Computed values

According to r²SCAN+rVV10, ReIr3 in P63/mmc has a calculated bandgap energy of 0.00 eV.
At the r2SCAN level, VGeO4 in I-4 shows a calculated bandgap energy of 0.63 eV.
According to HSE06, Co7NiGe4 in C2/m (remark: doubtful: the cell isn't fully relaxed) has a calculated bandgap energy of 0.00 eV.
According to HISS, UMn2Ge2 in I4/mmm (ε_biax = +2.4% in the (001) plane) has a calculated bandgap energy of 0.00 eV. Experimentally, unstrained UMn2Ge2 (ThCr2Si2 type, I4/mmm) has a band gap of 0 eV (a metal, no gap).
According to vdW-DF3-opt2, Ca2B2SiO7 in P-421m (+2% uniaxial strain along [100]) has a calculated bandgap energy of 5.72 eV.
At the r2SCAN level, Rb2NiF4 in I4/mmm (spins parallel) shows a calculated bandgap energy of 2.54 eV.
According to HSE06, VCo3 in Pm-3m has a calculated bandgap energy of 0.00 eV.
According to CAM-B3LYP, ordered Ge0.75Si0.25C in P-6m2 (ε_[11-20] = +2%, uniaxial) has a calculated bandgap energy of 4.73 eV.
According to HSE06, PdIn6 in P4/mmm has a calculated bandgap energy of 0.00 eV.
According to HSE06, Hf5Co4Ge in P4/mmm has a calculated bandgap energy of 0.00 eV.
According to r2SCAN, In2Si2O7 in Fd-3m (under 15 GPa) has a calculated bandgap energy of 3.09 eV.
According to HSE06, Ba4Pt in Pm-3m (-0.75% biaxial strain in the (001) plane) has a calculated bandgap energy of 0.00 eV.
According to HSE06, IrPtNi4Si6 in Pmm2 has a calculated bandgap energy of 0.00 eV.
According to B1WC, C2H5O3Re in P21/c (under 6 GPa) has a calculated bandgap energy of 4.57 eV.
At the HSEsol level, TiZr3S4Se4 in P3m1 shows a calculated bandgap energy of 0.83 eV.
According to HSEsol, C5H4N2O3S2 in P-1 (under 2 GPa) has a calculated bandgap energy of 2.94 eV.
At the HSE06 level, In6AlAs6P in R3m shows a calculated bandgap energy of 0.75 eV.
At the optB86b-vdW level, C7H9NO2S in P1 (ε_biax = +1.5% in the (100) plane) shows a calculated bandgap energy of 4.05 eV.
At the DD-r²SCANH level, CsBiSSe in R3m ((0001) plane strained biaxially by +1.6%, remaining dimensions unchanged) shows a calculated bandgap energy of 1.89 eV.
According to HSE06, TaW4Cr4 in I4/mmm (ε_biax = -1% in the (001) plane) has a calculated bandgap energy of 0.00 eV.
According to r²SCAN+rVV10, MoTi2S4Se2 in P-3m1 has a calculated bandgap energy of 0.00 eV.
According to GW (G0W0@r²SCAN), CaAsP2 in P-1 has a calculated bandgap energy of 1.18 eV.
According to BEEF-vdW, Ca3ZnO in Pm-3m (ε_biax = +2% in the (110) plane) has a calculated bandgap energy of 0.00 eV.
At the HSE06 level, Pb2CdSnTe4 in Cmme shows a calculated bandgap energy of 0.00 eV.